Simulation summary

β-Ge3N4 (-1% isotropic strain within the (0001) plane) was studied in PBE, where its electron effective mass equals 0.24 mₑ.
Within rev-vdW-DF2, HfO2 (#29) (+1.5% isotropic strain within the (001) plane) is found to have an electron effective mass of 1.87 mₑ.
KYTi2O6 (P4/mmm) was studied in WC (remark: doubtful), where its electron effective mass equals 0.55 mₑ.
ScInYGaN4 (P2/m) was studied in PBEsol (remark: doubtful: the gap is so narrow that the bands may be inverted), where its electron effective mass equals 0.07 mₑ.